Simulation summary

When BaPtO₃ (barium platinate) in P6₃mc is calculated with PBEsol, the highest zone-center phonon frequency of the computed cell is 618.9 cm^-1. We ran HSE06 on ZnTaVO₆ in P1 and found that its compression modulus is 34 GPa. We ran MS1 on HfMoNi₆ in P-6m2 and found that its DOS within ~0.2 eV of EF is 0.660 states/eV per atom. When GeSiO4 in P2221 is calculated with DD-PBE0, the calculated Eg (direct) is 9.194 eV. We ran PBEsol on TaWCN in P-6m2 (remark: without LO-TO splitting) and found that its highest optical phonon frequency at Γ is 743 cm^-1. When Y₃NiGa₃Si₂ in P-62m is calculated with PBEsol, the volume is 18 Å³ per atom. When GaAl2Bi3 in Pmn21 (on the lattice of GaAl2Sb3) is calculated with r2SCAN (remark: doubtful: the gap is so narrow that the bands may be crossed or inverted), the calculated E_gap is 0.1 eV. We ran rMS-RPBEl on Be₅Hf in P6/mmm and found that its E_f is -0.2 eV atom⁻¹. We ran MACE-MPA-0 (machine-learned potential) on Ni5Au in P4/mmm and found that its E_f is 0.1 eV atom⁻¹. When Ag₂MgGeS₂Se₂ in Fmm2 is calculated with HSE06, the average electron effective mass is 0.19 m0. When Ti₃Rh in Fm-3m is calculated with r2SCAN (remark: not the ground state), the theoretical density is 6.499 g cm⁻³, the average nearest-neighbour interatomic distance is 2.735 Å, the a-axis lattice constant is 6.316 Å and the mean distance between the titanium site and the 8 closest atoms is 2.735 Å. When RbIrTe₂ in P-3m1 is calculated with PBEsol, the E_f is -0.5 eV atom⁻¹. When In2AlSb3 in Cm is calculated with PBEsol, the highest zone-center phonon frequency of the computed cell is 297.2 cm^-1. We ran HSE06 on CoNi₅ in P-62m (remark: doubtful: the run may have ended in a false, metastable or unconverged electronic or spin state) and found that its E_f is 0.0 eV atom⁻¹. We ran PET-OMat-S+D3(BJ) (machine-learned potential) on rocksaline MgMoN₂ (+1.6% [11-20] uniaxial strain, lateral dimensions fixed) and found that its energy difference ΔE with respect to the unstrained lattice is 4.138 meV per atom and its stress along the uniaxial loading direction (positive for tension) is 8.708 GPa. We ran PBEsol on LaInS₂ in P6₃/mmc and found that its volume is 28 Å³ per atom. When ZnB₂GeO₆ in R-3 is calculated with TM, the average electron effective mass is 0.56 m0. We ran HSE06 on Mg2BN2Cl in C2/c and found that its mean distance between the chlorine site and the 2 closest atoms is 2.478 Å. When La₂SeSHF in P3m1 (1/1 SL) is calculated with SevenNet-l3i5 (machine-learned potential), the E_f is -2.3 eV atom⁻¹. When AlNb₂Mo₃ in Cmmm is calculated with MACE-MPA-0 (machine-learned potential), the lowest zone-center optical phonon frequency (negative if imaginary) is 84.37 cm^-1. We ran PBEsol on Ti₂CuAg₃ in P-6m2 (+0.75% biaxial strain parallel to (11-20)) and found that its lowest zone-center optical phonon frequency (negative if imaginary) is 34.46 cm^-1. When ScGaSb₂S₆ in Pm is calculated with PBEsol (remark: doubtful), the cell angle beta (conventional cell) is 106.2 deg. We ran PET-OMat-S (machine-learned potential) on Rh₂Ni₃ in I4/mmm and found that its compression modulus is 210 GPa. When Fe₃PdO in Pm-3m is calculated with rVV10, the total magnetic moment per atom is 1.6 μB per atom.